Calculated properties

Formula & Space group & Case & Functional & Remark & ¹⁴N HFC principal value Aii (lowest in magnitude) [MHz] & ¹⁴N principal hyperfine coupling constant (middle by magnitude) [MHz] & Largest-magnitude principal value of the ¹⁴N hyperfine tensor [MHz] & Part of the ¹⁴N hyperfine constant a_iso due to core-electron spin polarization [MHz] \\
\hline
wurtzite AlN & P6_3mc & oxygen at the nitrogen position neighboring germanium at the aluminum position (ON–GeAl), charge +1, spin 1/2, about Cs symmetry, nucleus: N with 1 Ge at 1.90 Å and 3 Al at 1.90 to 1.93 Å, 1.9 Å from the atom with the most spin & HSE & this charge is never the stable one & 24.0 & 24.2 & 40.4 & -4.82 \\